Simulation summary

Within HISS, a vacant O site with 2 N occupying 2 adjacent O sites, near the amorphous HfO2/amorphous In2O3 interface (0.6 Å into the a-In2O3 from interface 1) (remark: one site in one model; the defect moves or rebonds away from this site; a nearby site is lower; a lower state of another sort isn't counted; includes a wider rearrangement of the stack; an unsure charge correction; the same calculation in HSE06 missed its lab check) is found to have a (+4/+3) charge transition level above the a-In2O3 VBM of 1.15 eV.